At the RPBE//r2SCAN+rVV10 level, O-covered W(110) at a coverage of 10.6 O atoms/nm², starting from the clean surface (surface area of 0.85 nm² per cell) (remark: r2SCAN+rVV10 missed its lab check on level shifts) shows a work function of 5.35 eV and a Φ(modified) − Φ(unmodified) of 0.71 eV. At the PBEsol on rescaled r2SCAN geometries level, an isolated 1.72 nm thick (111) slab of ZrN in Fm-3m (13-layer slab, Zr-terminated on both sides) (remark: this method missed its lab check on elements' work functions) shows a work function of 4.44 eV. According to rev-vdW-DF2, CH3C adsorbed on Al/Sc-terminated Al3Sc(111) (in-plane cell area 1.16 nm²) has a work function at a coverage of 6.9 per nm² of 3.88 eV and an adsorbate Bader charge, averaged over the adlayer, at 6.9 adsorbates/nm² of -1.99 e. According to rev-vdW-DF2, the CH3O adlayer on the Si-terminated Mo3Si(110) surface (in-plane cell area 1.35 nm²) (remark: the surface itself rearranges) has a work function at a coverage of 11.8 per nm² of 2.77 eV and an adsorbate Bader charge, averaged over the adlayer, at 11.8 adsorbates/nm² of -0.81 e. According to r2SCAN+rVV10, coherently strained Co on Ir(110) (3 ML thick) (remark: two layers have merged into one denser, buckled layer) has a work function of 4.79 eV, a shortest interfacial bond length to substrate Ir of 2.51 Å, a mean Bader charge per first-layer atom of 0.27 e, a magnitude of the Hirshfeld spin moment per top-layer atom of 2.05 μB and a d-band centre of the outermost atomic layer, referenced to the Fermi energy of -1.98 eV. At the rev-vdW-DF2 level, BH adlayer on the Ru(0001) surface (in-plane cell area 1.02 nm²) shows a work function at a coverage of 15.7 per nm² of 5.91 eV, an adsorbate Bader charge, averaged over the adlayer, at 15.7 adsorbates/nm² of 0.13 e, a work function at a coverage of 16.7 per nm² of 5.77 eV, an adsorbate Bader charge, averaged over the adlayer, at 16.7 adsorbates/nm² of 0.11 e, a work function at a coverage of 17.7 per nm² of 5.68 eV and an adsorbate Bader charge, averaged over the adlayer, at 17.7 adsorbates/nm² of 0.10 e. At the rev-vdW-DF2 level, a layer of adsorbed F atoms on Si/Ti-terminated C54 TiSi2(131) (lattice parameters a < b < c) (in-plane cell area 1.11 nm²) shows a work function at a coverage of 7.2 per nm² of 6.28 eV, an adsorbate Bader charge, averaged over the adlayer, at 7.2 adsorbates/nm² of -0.75 e, a work function at a coverage of 9.0 per nm² of 6.46 eV, an adsorbate Bader charge, averaged over the adlayer, at 9.0 adsorbates/nm² of -0.76 e, a work function at a coverage of 10.9 per nm² of 6.56 eV and an adsorbate Bader charge, averaged over the adlayer, at 10.9 adsorbates/nm² of -0.77 e. At the RPBE on rescaled r2SCAN geometries level, an isolated 0.84 nm thick (110) slab of RuAl in Pm-3m (number of atomic layers N = 4) (remark: this method missed its lab check on elements' work functions) shows a work function of 4.56 eV. At the r2SCAN+rVV10 level, one Mg atom on a substrate-free 1T-TiS2 single layer with an isolated S vacancy in the upper atomic plane of S (adsorbed from above, 47-atom sheet supercell) shows a WF, atom side of 5.15 eV. At the rev-vdW-DF2 level, atomic N adlayer on Rh(211) (in-plane cell area 1.07 nm²) (remark: the surface itself rearranges; may be far too high, as forms that rebuild the surface were set aside) shows a work function at a coverage of 15.0 per nm² of 5.98 eV and an adsorbate Bader charge, averaged over the adlayer, at 15.0 adsorbates/nm² of -0.69 e. According to RPBE//r2SCAN+rVV10, S-covered Al(110) at a coverage of 2.2 S atoms/nm², starting from the clean surface (surface area of 0.90 nm² per cell) (remark: r2SCAN+rVV10 missed its lab check on level shifts) has a work function of 4.15 eV and a Φ(modified) − Φ(unmodified) of 0.12 eV. At the r2SCAN+rVV10 level, coherently strained Cu on Al(100) (3 ML thick) shows a work function of 4.48 eV, a shortest interfacial bond length to substrate Al of 2.53 Å, a magnitude of the Hirshfeld spin moment per top-layer atom of 0.00 μB and a d-band centre of the outermost atomic layer, referenced to the Fermi energy of -2.31 eV. At the r2SCAN+rVV10 level, pseudomorphic Rh on bare TiC(100) (2 monolayers) shows a work function of 4.60 eV, a shortest interfacial bond length to substrate C of 1.99 Å, a mean Bader charge per first-layer atom of -0.10 e, a magnitude of the Hirshfeld spin moment per top-layer atom of 1.49 μB and a d-band centre of the outermost atomic layer, referenced to the Fermi energy of -1.79 eV. According to r2SCAN+rVV10, pseudomorphic platinum on the bare (100) face of cubic-phase TaN (3 ML thick) (remark: includes a change of the substrate itself; a soft, vacancy-free slab, unlike the real crystal; the slab's layers can slide, which moves energies by 0.2 eV) has a work function of 5.46 eV, a shortest interfacial bond length to substrate Ta of 2.37 Å, a mean Bader charge per first-layer atom of -0.34 e, a magnitude of the Hirshfeld spin moment per top-layer atom of 0.00 μB and a d-band centre of the outermost atomic layer, referenced to the Fermi energy of -2.01 eV. According to RPBE//r2SCAN+rVV10, F-covered Mo(110) at a coverage of 10.7 F atoms/nm², starting from the clean surface (surface area of 0.84 nm² per cell) (remark: r2SCAN+rVV10 missed its lab check on level shifts) has a work function of 5.62 eV and a Φ(modified) − Φ(unmodified) of 1.24 eV. At the rev-vdW-DF2 level, one copper atom on free-standing monolayer 1H-TaS2 with oxygen in place of one sulfur of the upper face (adsorbed from above, 48-atom sheet supercell) shows a WF, atom side of 5.69 eV. At the r²SCAN level, an isolated [010] wire in vacuum, 0.47 nm in diameter, of RhSi in Pnma (4 atoms/cell, cell formula Rh2Si2) (remark: this method missed its lab check on elements' work functions) shows a work function of 3.60 eV. According to rev-vdW-DF2, CN adsorbed on Si/Ti-terminated Ti5Si3(0001) (in-plane cell area 1.44 nm²) (remark: the surface itself rearranges; at best metastable in rev-vdW-DF2; lies above a mixture of thinner and denser layers in rev-vdW-DF2) has a work function at a coverage of 10.4 per nm² of 6.48 eV and an adsorbate Bader charge, averaged over the adlayer, at 10.4 adsorbates/nm² of -1.63 e. At the rev-vdW-DF2 level, NH2 adsorbed on N/Ti-terminated TiN(100) (in-plane cell area 1.07 nm²) shows a work function at a coverage of 0.9 per nm² of 3.23 eV, an adsorbate Bader charge, averaged over the adlayer, at 0.9 adsorbates/nm² of -0.53 e, a work function at a coverage of 3.7 per nm² of 3.29 eV, an adsorbate Bader charge, averaged over the adlayer, at 3.7 adsorbates/nm² of -0.51 e, a work function at a coverage of 5.6 per nm² of 3.34 eV and an adsorbate Bader charge, averaged over the adlayer, at 5.6 adsorbates/nm² of -0.50 e. At the rev-vdW-DF2 level, Al-terminated θ-CuAl2(001) with an adlayer of C atoms (in-plane cell area 1.46 nm²) (remark: the surface itself rearranges; at best metastable in rev-vdW-DF2) shows a work function at a coverage of 12.3 per nm² of 4.55 eV and an adsorbate Bader charge, averaged over the adlayer, at 12.3 adsorbates/nm² of -2.47 e. According to rev-vdW-DF2, an adlayer of AlCl on Ni(111) (0.85 nm² cell) (remark: a forced packing, past saturation) has a work function at a coverage of 11.8 per nm² of 5.23 eV and an adsorbate Bader charge, averaged over the adlayer, at 11.8 adsorbates/nm² of 0.94 e. At the RPBE on rescaled r2SCAN geometries level, an isolated [001] wire in vacuum, 1.02 nm in diameter, of MoSi2 in I4/mmm (48 atoms/cell, cell formula Mo16Si32) (remark: this method missed its lab check on elements' work functions) shows a work function of 4.21 eV. According to rev-vdW-DF2, an adlayer of atomic Ni on Ni/Si-terminated NiSi(111) (1.16 nm² cell) has a work function at a coverage of 0.9 per nm² of 4.92 eV, an adsorbate Bader charge, averaged over the adlayer, at 0.9 adsorbates/nm² of -0.32 e, a work function at a coverage of 2.6 per nm² of 4.92 eV, an adsorbate Bader charge, averaged over the adlayer, at 2.6 adsorbates/nm² of -0.32 e, a work function at a coverage of 5.2 per nm² of 4.71 eV and an adsorbate Bader charge, averaged over the adlayer, at 5.2 adsorbates/nm² of -0.41 e. At the r2SCAN+rVV10 level, a coherent epitaxial Pd layer on the clean TiN(111) surface with Ti as the outermost substrate layer (2 ML thick) (remark: the slab's magnetism may be an artefact) shows a work function of 5.26 eV, a shortest interfacial bond length to substrate Ti of 2.65 Å, a mean Bader charge per first-layer atom of -0.56 e, a magnitude of the Hirshfeld spin moment per top-layer atom of 0.00 μB and a d-band centre of the outermost atomic layer, referenced to the Fermi energy of -1.39 eV.